Calculated properties

thermal MoBr4–SiH3Cl ALD cycle for MoSi2 on the Mo/Si-terminated (110) face of tetragonal MoSi2, doses: 10 Pa for 2 s then 100 Pa for 10 s, with 5 s purges
functional: a mean-field microkinetic model on RPBE//rev-vdW-DF2 (worse than guessing on published processes)
remark: this model missed its lab check; growth from the precursor alone may be false; no growth of MoSi2; that may be false, as this functional puts deposition too far uphill
net Mo growth per cycle (100 °C): 0.00 atoms/nm²
net Si growth per cycle (100 °C): 0.00 atoms/nm²
net Mo growth per cycle (200 °C): 0.00 atoms/nm²
net Si growth per cycle (200 °C): 0.00 atoms/nm²

an O vacancy near the interface of amorphous Al2O3 on SnO(001), 2.6 Å into the amorphous Al2O3 from interface 2, at a site bonded to 3 Al
functional: r2SCAN+rVV10
remark: one site in one model; shallow levels aren't counted
stable charge across the gap of SnO: 0.00 e

one Ta atom adsorbed on 4% biaxially tensile-strained free-standing monolayer h-BN with a single B vacancy
functional: HSE06+rVV10 on r2SCAN+rVV10 geometries
remark: not checked against measurements; assumes that the spin changes freely; leaving the opening costs more
barrier to pass through the sheet from where it lands: 0.15 eV

H-terminated Si(100)-(2×1) (one H per dimer atom), band of the symmetric Al-C stretch of CH3 bonded to Al (one mode per cell) at the reacting site after the step Si-H* + AlMe3 → Si-AlMe2* + CH4, 1.2 nm² surface cell
functional: rev-vdW-DF2
remark: not checked against measurements; the product may have lower forms
infrared intensity (per cell, field normal to the surface): 12 km/mol

reaction Ir(C2H4)2(Cp)* → Ir(C2H4)2* + (Cp)* on Ir(111) precovered with 5.6 NH per nm², supercell area of 1.61 nm²
functional: harmonic transition-state theory on RPBE//rev-vdW-DF2
remark: counts from the reactant's rearranged layer; the search may have missed a lower arrangement of the layer; a lower path, on which other bonds change too, may exist; the saddle is mainly another motion than the bond's breaking; may be too fast, as any rise to the separated fragments isn't counted
log10 of the reaction probability per collision from the gas (300 °C, if the layer doesn't block it): -28.9

m-HfO2, Si–Ca defect pair (SiHf–CaHf), charge -2, atom: Si with 4 O at 1.62 to 1.72 Å, part of the defect
functional: HSE06 ΔSCF on r2SCAN geometries
remark: such values missed their lab check; the frozen core may make Si's shifts 10 to 20% too large
core-level Si 2p binding-energy shift (relative to Si on Hf's site at charge 0): -0.72 eV

excess Ti atom in non-crystalline AlN, net charge 0, mean of per-cell minimum-energy sites
functional: DD-PBE0 on r2SCAN geometries
remark: not checked against measurements; a learned potential made the glass
solution energy (against a free Ti atom): -3.52 eV

bilayer of α-In2Se3-type In2S3 (fourfold side down) on α-In2Se3-type In2S3 (fourfold side up) sliding from AcBbA BcCaB to AcBbA CaAbC stacking, +2% in-plane biaxial strain, sites labeled bottom to top, uppercase for anions and lowercase for cations
functional: optB86b-vdW
remark: not checked against measurements; a layer's own planes slip at some shifts, so it may keep its form only by symmetry; this method probably binds layers somewhat too strongly; a change to the β form may be easier than sliding
sliding barrier: 23.90 meV per unit cell
sliding barrier per area: 1.760 meV/Å²

uncovered GaP (110) crystal face, etch step *PH2 + *PH → *P + PH3(g) (PH3 forming from PH2 and a neighbouring PH; once the site has reacted with 3 HCl), cell area 1.25 nm²
functional: r2SCAN+rVV10
remark: not checked against measurements; a better way to the gas may need less; the product's form varies between like surfaces
desorption energy of the gaseous product: 1.03 eV

single Mo adatom on monolayer h-BN under 1.5% of biaxial tension
functional: transition-state theory on r2SCAN+rVV10
remark: this method missed its lab check on barriers; a barrier under about 0.01 eV isn't resolved; the prefactor is assumed, and may be tenfold off; only a scale, as the barrier is under 3 kT
rate per path of hopping in the easiest direction (25 °C): 5.5e+12 s⁻¹
rate per path of hopping in the easiest direction (100 °C): 7.1e+12 s⁻¹
rate per path of hopping in the easiest direction (250 °C): 1e+13 s⁻¹
rate per path of hopping in the easiest direction (400 °C): 1.3e+13 s⁻¹

silicon–carbon bond scission by the NH2O⁻ ion in water for SiC or SiCO modeled as the cluster SiF3-CH2SiH3, 3 extra explicit H2O, [etchant] = 1 M, associative pathway
functional: r2SCAN-D4/SMD//B3LYP-D4
remark: this method missed its lab check
Gibbs energy of the fourth transition state relative to the separated reactants (H transfer, 25 °C): 61.4 kJ/mol
Gibbs energy of the fourth intermediate relative to the separated reactants (adduct, 25 °C): -26.0 kJ/mol
Gibbs energy of the fifth transition state relative to the separated reactants (Si-C breaks and H transfer, 25 °C): 34.9 kJ/mol
Gibbs energy of the product complex relative to the separated reactants (25 °C): -135.7 kJ/mol

wurtzite GaN (space group P63mc), As on N's site next to interstitial H, charge 0, spin 1/2, about Cs symmetry, nucleus: As with 4 Ga at 2.27 to 2.30 Å, part of the defect, 3.21 Å from the atom with the most spin
functional: r2SCAN on HSE06 geometries
remark: this charge is never the stable one; the isotropic part lacks core polarization; in a test radical the isotropic part was over 25% off the all-electron value
isotropic ⁷⁵As hyperfine coupling a: 10.6 MHz
axial ⁷⁵As hyperfine coupling b (A∥ = a + 2b): 0.25 MHz

O vacancy near an interface of the HfO2/SiO2/Si(110) stack, 0.1 Å into the amorphous HfO2 from interface 2, the first interface of SiO2 with HfO2, at a site bonded to 2 Hf + 1 Si
functional: HISS
remark: one site in one model; a nearby site is lower; a lower state of another sort isn't counted; a lower structure may be missing; the same calculation in HSE06 missed its lab check
transition level above valence band of Si (+2/+1): 0.53 eV

Al8SbAs7 (space group F-43m), interstitial Pd, an ordered alloy
functional: r2SCAN with HSE06 band edges
remark: a lower state may be missing; less sure for a partly filled d or f shell
transition level above valence band (+1/0): 0.30 eV
transition level below conduction band (+1/0): 1.35 eV

Cu (space group Fm-3m), ordered alloy with Ga on 1 of 16 Cu sites, neutral Cu15Ga cell of symmetry Im-3m, in tension along [110], other stresses relaxed
functional: RPBE
true tensile stress (at 10% tensile strain): 3.70 GPa

OH/NH-terminated β-Si3N4(0001) (6.0 OH nm⁻², 6.0 NH nm⁻²), reaction O-H* + ZnEt2 → O-ZnEt* + C2H6 (first ligand exchange), 1.50 nm² supercell
functional: ωB97M-V//r2SCAN+rVV10
remark: r2SCAN+rVV10 missed its lab check on barriers
activation barrier (from the adsorbed state): 0.98 eV
transition-state energy (relative to the separated reactants): 0.31 eV
reverse barrier (from the adsorbed products): 1.91 eV
overall barrier (largest rise from any state to a later one, desorption included): 0.98 eV

reaction Ru(CH3)Cp(CO)2* → RuCp(CO)2* + CH3* on Ru(0001) precovered with 6.3 CH3 per nm², supercell area of 1.59 nm²
functional: rev-vdW-DF2
remark: this method missed its lab check on clean surfaces' barriers; the layer rearranges into a higher form than its reference, and a lower one may exist; the search may have missed a lower arrangement of the layer; any barrier to entering the layer is left out
energy of the transition state relative to the gas-phase reactant: -0.42 eV

a free-standing (101) film of 6 cation layers cut from anatase (I41/amd) TiO2, 2×1 cell, bare, doped with 2 In for Ti and 1 O vacancy per 39 Å² cell, dopants in the outermost cation layer
functional: one-shot HSE06 on r2SCAN+rVV10 orbitals and geometries
remark: the same calculation in r2SCAN+rVV10 missed its lab check
segregation energy from the film's middle (negative if favorable): -0.168 eV per In

amorphous In-Ga oxide (In:Ga = 1:5), O atom (neighbours Ga at 1.89 Å (which has 4 O), Ga at 1.92 Å (4 O), Ga at 1.96 Å (4 O); H at 2.20 Å; 1.86 Å from the defect) at an O vacancy holding one H (charge +1; as H on metal; the missing O was bonded to 3 Ga; nearest metals Ga at 1.8 Å, Ga at 1.9 Å, Ga at 2.2 Å, Ga at 3.6 Å and Ga at 3.8 Å)
functional: r2SCAN ΔSCF
remark: not checked against measurements; a learned potential made the glass; without the cell's charged background, about 0.2 eV higher per unit of positive charge
core-level O 1s binding-energy shift (relative to its element's mean in the defect-free film): 0.26 eV

a-In–Ga–Zn–O with cation ratio In:Ga:Zn = 10:1:1, In atom (bonded to 6 O at 2.10 to 2.33 Å), defect-free, melt-quenched sample 6
functional: HSE06 on r2SCAN geometries
remark: such values missed their lab check, which had only other elements; a learned potential made the glass
quadrupole coupling C_Q of ¹¹⁵In: -244 MHz

Zn4SeS3 (space group P-43m), Mn substituting for Zn (MnZn), ordered alloy, at the chemical-potential limit that minimizes the defect formation energy, μ_Mn = -2.07 eV and μ_Zn = -1.65 eV referenced to the elements
functional: r2SCAN with HSE06 band edges
remark: not checked against measurements
formation energy with Fermi level at valence band top (charge 0): 0.15 eV
formation energy with Fermi level at valence band top (charge -1): 3.72 eV
formation energy with Fermi level in mid gap: 0.15 eV

rutile TiO2 with 2 Al_Ti and 1 V_O per 8-f.u. cell, lowest-energy configuration found, (101) film coherently strained to RuO2, space group P1, ideal rutile axes
functional: PBEsol
remark: not checked against measurements; the film keeps a shear from its dopants' order
lattice constant a: 4.574 Å
lattice constant b: 4.467 Å
lattice constant c: 2.957 Å

amorphous InZnO_x (In/Zn = 2/1), In atom (bonded to 6 O; 3.64 Å from the defect) at an O vacancy (charge +2; the missing O was bonded to 3 In; nearest metals In at 1.9 Å, In at 2.2 Å, In at 2.5 Å, In at 3.0 Å and In at 3.2 Å)
functional: HSE06 on r2SCAN geometries
remark: such values missed their lab check, which had only other elements; a learned potential made the glass
quadrupole coupling C_Q of ¹¹⁵In: 145 MHz

oxidation of the Ge–H bond in the SiGe cluster model Ge(SiH3)2(OH)–H by H2O2 in aqueous solution, extra explicit H2O: 3, etchant: 1 M, path: alternative to the lowest found, mechanism: one-step oxidation
functional: ωB97M-V/SMD//B3LYP-D4
remark: this method missed its lab check; probably too high, as this functional overestimates saddles with a long O-O bond; ωB97M-V's barriers for Ge and SiGe are far above those from measured etch rates
Gibbs energy barrier at 25 °C (largest rise from the reactants or any minimum reached first): 154.0 kJ/mol

ZrSi2 (space group Cmcm), interstitial S (S_i) diffusion, S substitutional on a Si site by kick-out in the ground state, highest saddle of [100] migration, S coordinated by 4 Si + 3 Zr, host Si atoms off their lattice sites
functional: r2SCAN
shortest S-Si distance: 2.32 Å
shortest S-Zr distance: 2.70 Å
distance of S from the nearest ideal Si site (a vacated one): 0.35 Å

Ta2N (space group P-31m), V_N–P complex, most stable of the inequivalent N sites, P next to 6 Ta, N vacancy formation counted, P source PH3 → H2, removed N referenced to pure N
functional: r2SCAN+rVV10 on rescaled r2SCAN geometries
remark: not checked against measurements
solution energy (without zero-point energy): 3.33 eV
solution energy (with zero-point energy from r2SCAN): 3.18 eV

reaction SiCl3N(C(CH3)(NCH3))(CH3)* → Me-amd* + SiCl3* on Sc/Si-terminated ScSi(010) (axes c < a < b), Me-amd: N,N'-dimethylacetamidinate
functional: harmonic transition-state theory on optB88-vdW//rev-vdW-DF2
remark: the same calculation in rev-vdW-DF2 missed its lab check on barriers; only an estimate, as no saddle converged; a reactant or product has no intact minimum
log10 of the backward rate constant in s⁻¹ (300 °C, per site at unit coverages): -8.6

gaseous AlH(SiHClCH3)(CH3)
functional: ωB97X-D3(BJ)
dipole moment: 2.31 D

clean Pd(111), F atom (bonded to 2 Pd of the surface) of reacted ClF3 (split into Cl (on Pd) and 3 × F (on Pd)), coverage = 0.95/nm2
functional: PBEsol ΔSCF on r2SCAN+rVV10 geometries
remark: not checked against measurements; other products may be lower
core-level F 1s binding-energy shift (relative to F bonded to Cl in gaseous ClF3, a mean over 3 such atoms, after adding the adsorbate-free surface's work function): -5.74 eV

clean NiSi(010) (Pnma setting, b the shortest axis), C atom (bonded to 3 H and O; one of 4 alike) of intact adsorbed Ti(OMe)4, coverage = 0.89/nm2
functional: PBEsol ΔSCF on r2SCAN+rVV10 geometries
remark: its lab check passed, but had no case like this; the thin slab distorts; the surface is metastable, as it has a lower form; partly dissociated, with a bond stretched by over 18%
core-level C 1s binding energy (from the Fermi level, calibrated to one measured line): 286.69 eV

amorphous InZnO_x (In/Zn = 1/5), O atom (bonded to 2 In and 2 Zn; 3.14 Å from the defect) at an O vacancy (charge 0; the missing O was bonded to 2 In and 2 Zn; nearest metals In at 1.5 Å, Zn at 2.0 Å, In at 2.5 Å, Zn at 2.5 Å and Zn at 3.3 Å)
functional: r2SCAN
remark: such values missed their lab check; a learned potential made the glass; includes a lasting rearrangement of the glass; the sign means little, as η is near 1
quadrupole coupling C_Q of ¹⁷O: -1.89 MHz
field-gradient asymmetry η: 0.97

o-phase Hf0.5Zr0.5O2(100) on an amorphous SiO2 layer, Zr atom (bonded to 1 H at 1.90 Å and 6 O at 2.16 to 2.30 Å; bonded to the added H; 1.3 Å into the orthorhombic Hf0.5Zr0.5O2 from the interface) at an O vacancy with added 2 H (charge -2; 0.1 Å into the amorphous SiO2 from the interface) in a stack
functional: HSE06
remark: one small model of the interface; the alloy is an ordered stand-in
intrinsic-atomic-orbital (IAO) charge of Zr (ground state): 1.23 e